Calculated properties

We ran r²SCAN on the v_N-Be_Al associate in wurtzite AlN in P6₃mc, no. 186 (q = +2) and found that its Bader partial charge q on one nitrogen atom lying 2.1 Å from the defect center is -2.41 e, its average partial charge from Bader analysis of 2 nitrogen atoms 2.2 Å away from the defect center is -2.41 e, its 2-atom average QTAIM charge for the lower-valued of 2 kinds of Al site 2.9 Å from the defect centre is 2.33 e, its Al QTAIM charge (single atom, 2.9 Å from the defect centre, higher-valued of 2 site types there) is 2.40 e, its average partial charge from Bader analysis of 2 aluminum atoms 3.1 Å away from the defect center is 2.40 e and its Bader partial charge q on one aluminum atom lying 3.2 Å from the defect center is 2.37 e.

We ran r²SCAN on r²SCAN+rVV10 geometries on an N atom (bonded to 2 C and Ta; one of 3 alike) of intact adsorbed Ta(NMe2)5 on bare monoclinic HfO2(-111) (coverage 0.76 per nm²) (remark: partly dissociated, with a bond stretched by over 18%) and found that its Bader charge on N in the ground state is -1.27 e, its Bader charge on N in the core-hole state, including the charge of the hole is -1.19 e, its ΔN_Bader of the adsorbate (core-hole state minus ground state, overestimates charge transfer) is 0.18 and its initial-state ΔBE(N 1s) range across like atoms (max − min) is 0.19 eV.

When an N atom (in C4H13HfN2O; bonded to 2 C and Hf, and to Zr of the surface) of the adsorbed product of the step O-Hf(NMe2)3* + H2O → O-Hf(NMe2)2(OH)* + HNMe2 (earlier: Hf(NMe2)4 binds at O-H and loses NMe2 as HNMe2) on hydroxylated monoclinic ZrO₂ (-111) facet with 4.5 μ-OH groups per nm² (adsorbed at an areal density of 0.75/nm²) is calculated with r²SCAN on r²SCAN+rVV10 geometries (remark: the product may have lower forms), the Bader charge on N in the ground state is -1.31 e, the Bader charge on N in the core-hole state, including the charge of the hole is -1.22 e and the ΔN_Bader of the adsorbate (core-hole state minus ground state, overestimates charge transfer) is 0.22.

When an N atom (in C6H18N3Ta; bonded to 2 C and Ta; N-C 1.44 Å, N-Ta 2.08 Å; one of 2 alike) of the adsorbed product of the step O-H* + O-Ta(NMe2)4* → (O)2Ta(NMe2)3* + HNMe2 (earlier: Ta(NMe2)5 binds at O-H and loses NMe2 as HNMe2) on hydroxylated hexagonal La2O3(0001), with 10.0 OH per nm² (coverage 0.83 per nm²) is calculated with r²SCAN on r²SCAN+rVV10 geometries (remark: one of several forms of this termination; the surface is metastable, as it has a lower form; the product may have lower forms), the Bader charge on N in the ground state is -1.26 e and the initial-state ΔBE(N 1s) range across like atoms (max − min) is 0.07 eV.